Simulation summary

Compound; Case; Functional; Remark; Result
the gas-phase reaction Al(C2H5)2(EtCp) → Al(C2H5)2(CH3) + cyclo[C(CH2)CHCHCHCH]; -; ωB97M(2)//PBE0-D3(BJ); "the same calculation in ωB97M-V missed its lab check on main-group barriers; a bond opens before this saddle, over an unknown barrier"; single-step activation enthalpy at 298 K 200.9 kJ mol⁻¹
gas-phase reaction Pb(OtBu)2 → Pb(OH)(OtBu) + Me2C=CH2; -; CCSD(T)//PBE0-D3(BJ); not checked against measurements; single-step enthalpy barrier at 298 K 245.0 kJ mol⁻¹
gas-phase reaction AlH2(OEt) → AlH2(OH) + C2H4; -; PBE0-D3(BJ); not checked against measurements; "single-step enthalpy barrier at 298 K 263.1 kJ mol⁻¹; single-step entropy of the transition state relative to the reactants at 298 K and 1 bar 0 J/(mol K)"
the gas-phase ligand exchange SiHCl3 + SiH2I2 → SiCl3I + SiH3I; -; PW6B95-D3(BJ)//ωB97X-D3(BJ); not checked against measurements; activation enthalpy ΔH‡ at 298 K for the singlet pathway from isolated reactants 180.7 kJ mol⁻¹
gas-phase reaction SiMe3(NHSiMe3) + NH3 → SiMe2(NH2)(NHSiMe3) + CH4; -; ωB97M-V//PBE0-D3(BJ); "not checked against measurements; the barrier from the reactants' complex may be much higher"; "one-step barrier height in enthalpy at 298 K with respect to the free reactants 202.6 kJ mol⁻¹; Gibbs free energy of activation at 298 K and 1 bar (one step, relative to separated reactants) 249 kJ mol⁻¹; Gibbs free energy of activation at 500 K and 1 bar (one step, relative to separated reactants) 281 kJ mol⁻¹; Gibbs free energy of activation at 700 K and 1 bar (one step, relative to separated reactants) 313 kJ mol⁻¹"
the gas-phase addition MoOCl4 + HCl → Mo(OH)Cl5; -; CCSD(T)//ωB97X-D3(BJ); "not checked against measurements; its basis overbinds saddles with such heavy atoms, so the barrier is probably too low"; activation enthalpy ΔH‡ at 298 K for the singlet pathway from isolated reactants 117.0 kJ mol⁻¹
gas-phase reaction SbBr3 + NH3 → SbBr2(NH2) + HBr; -; PBE0-D3(BJ)//ωB97M-V; "not checked against measurements; the saddle lies below the separated products; the barrier from the reactants' complex may be much higher"; one-step barrier height in enthalpy at 298 K with respect to the free reactants 48.0 kJ mol⁻¹
gas-phase reaction AlH2F → AlF + H2; -; RPBE//ωB97M-V; the same calculation in ωB97M-V missed its lab check on main-group barriers; single-step activation enthalpy at 298 K 303.6 kJ mol⁻¹
gas-phase reaction AlHBr2 → AlBr + HBr; -; optB88-vdW//PBE0-D3(BJ); the same calculation in ωB97M-V missed its lab check on main-group barriers; single-step activation enthalpy at 298 K 226.4 kJ mol⁻¹
silylation channel of the gas-phase Nb(CH₃)₃Cl₂ + Si₂H₆ reaction leading to Nb(SiH₃)(CH₃)₃Cl + SiH₃Cl; -; ωB97M-V//ωB97X-D3(BJ); not checked against measurements; activation enthalpy ΔH‡ at 298 K for the singlet pathway from isolated reactants 162.1 kJ mol⁻¹
silylation channel of the gas-phase TaBr₅ + SiHCl₃ reaction leading to Ta(SiCl₃)Br₄ + HBr; -; ωB97M-V//ωB97X-D3(BJ); not checked against measurements; activation enthalpy ΔH‡ at 298 K for the singlet pathway from isolated reactants 139.2 kJ mol⁻¹
gas-phase reaction Ti(OEt)4 + HF → TiF(OEt)3 + EtOH; -; PBE0-D3(BJ); "not checked against measurements; the reactants first form a complex; the barrier from the reactants' complex may be much higher"; "one-step barrier height in enthalpy at 298 K with respect to the free reactants -30.0 kJ mol⁻¹; activation entropy at 298 K and 1 bar for a single step, relative to separated reactants -163 J/(mol K)"
gas-phase reaction Cd(NEt2)2 → CdH(NEt2) + EtN=CHMe; -; CCSD(T)//PBE0-D3(BJ); not checked against measurements; single-step enthalpy barrier at 298 K 174.4 kJ mol⁻¹
gas-phase reaction Ge2H6 + H2O → GeH2(GeH3)(OH) + H2; -; ωB97M(2)//PBE0-D3(BJ); "not checked against measurements; the barrier from the reactants' complex may be much higher"; one-step barrier height in enthalpy at 298 K with respect to the free reactants 205.2 kJ mol⁻¹
the gas-phase reaction SiMe3(NEtMe) → SiMe3(NHMe) + C2H4; -; ωB97M(2)//PBE0-D3(BJ); not checked against measurements; single-step enthalpy barrier at 298 K 275.0 kJ mol⁻¹
the gas-phase ligand exchange Ti(N(CH3)2)4 + Al(CH3)3 → Ti(N(CH3)2)3(CH3) + Al(N(CH3)2)(CH3)2; -; r2SCAN-D4//ωB97X-D3(BJ); "not checked against measurements; the saddle lies below the separated products"; activation enthalpy ΔH‡ at 298 K for the singlet pathway from isolated reactants 1.3 kJ mol⁻¹
gas-phase reaction SiH3F → SiH2 + HF; -; PBE0-D3(BJ); "not checked against measurements; the saddle lies below the separated products"; "single-step enthalpy barrier at 298 K 350.3 kJ mol⁻¹; single-step entropy of the transition state relative to the reactants at 298 K and 1 bar 15 J/(mol K)"
gas-phase reaction Co(iPr-amd)2 → Co(iPr-amd)(CH3) + CH3CH(CH3)NC(CH3)NCHCH3; iPr-amd: N,N'-diisopropylacetamidinate; r2SCAN+rVV10//PBE0-D3(BJ); "the same calculation in ωB97M-V missed its lab check on main-group barriers; the saddle lies below the separated products"; single-step activation enthalpy at 298 K 187.7 kJ mol⁻¹
gas-phase reaction Sn(iPr)(NMe2)3 → SnH(iPr)(NMe2)2 + MeN=CH2; -; PBE0-D3(BJ); not checked against measurements; "single-step enthalpy barrier at 298 K 228.3 kJ mol⁻¹; single-step entropy of the transition state relative to the reactants at 298 K and 1 bar -8 J/(mol K)"
the gas-phase reaction TiMe4 + HF → TiMe3F + CH4; -; PBE0-D3(BJ); "not checked against measurements; the reactants first form a complex; the barrier from the reactants' complex may be much higher"; "one-step barrier height in enthalpy at 298 K with respect to the free reactants -10.8 kJ mol⁻¹; activation entropy at 298 K and 1 bar for a single step, relative to separated reactants -138 J/(mol K)"
oxidative addition reaction IrCl(CO)₃ + NH₃ → IrH(NH₂)Cl(CO)₃ in the gas phase; -; ωB97M-V//ωB97X-D3(BJ); this method missed its lab check on activation energies; activation enthalpy ΔH‡ at 298 K for the singlet pathway from isolated reactants 166.3 kJ mol⁻¹
gas-phase reaction Fe(hfac)3 + H2O → Fe(OH)(hfac)2 + Hhfac; hfac: hexafluoroacetylacetonato; PBE0-D3(BJ); "not checked against measurements; the saddle lies below the separated products; a ground state's spin is unsure; the barrier from the reactants' complex may be much higher"; "one-step barrier height in enthalpy at 298 K with respect to the free reactants 67.5 kJ mol⁻¹; activation entropy at 298 K and 1 bar for a single step, relative to separated reactants -145 J/(mol K)"
exchange reaction VOCl₃(g) + AlH₃(g) → VH(O)Cl₂(g) + AlH₂Cl(g); -; r2SCAN-D4//ωB97X-D3(BJ); "not checked against measurements; the saddle lies below the separated products"; activation enthalpy ΔH‡ at 298 K for the singlet pathway from isolated reactants -54.5 kJ mol⁻¹
the gas-phase reaction HfCpCl3 + HOSiH2OSiH2OH → Hf(OSiH2OSiH2OH)Cl3 + CpH; "second reactant: a molecular model of a pair of neighbouring silanols; surface modeled: silica"; PW6B95-D3(BJ)//ωB97X-D3(BJ); "not checked against measurements; a proton relay through the neighboring OH wasn't searched, and can be far lower; another of the model's groups binds in the highest saddle, which may lie too low"; activation enthalpy ΔH‡ at 298 K for the singlet pathway from isolated reactants 14.0 kJ mol⁻¹